{"formula": "hexagonal rhenium", "sg": "P63/mmc", "case": "Sn impurity", "xc": "DFT-r2SCAN", "remark": "this method missed its lab check on differences between solutes", "equilibrium activation energy of diffusion by vacancies, from its most stable site [eV]": 4.73}
{"formula": "cubic molybdenum", "sg": "Im-3m", "case": "La impurity", "xc": "RPBE on r2SCAN geometries", "remark": "the same calculation in r2SCAN missed its lab check on differences between solutes", "equilibrium activation energy of diffusion by vacancies, from its most stable site [eV]": 3.59}
{"formula": "Hf", "sg": "P63/mmc", "case": "dissolved Rh", "xc": "PBEsol on r2SCAN geometries", "remark": "the same calculation in r2SCAN missed its lab check on differences between solutes", "equilibrium activation energy of diffusion by vacancies, from its most stable site [eV]": 3.02}
{"formula": "hexagonal osmium", "sg": "P63/mmc", "case": "Li impurity", "xc": "RPBE on r2SCAN geometries", "remark": "the same calculation in r2SCAN missed its lab check on differences between solutes", "equilibrium activation energy of diffusion by vacancies, from its most stable site [eV]": 5.50}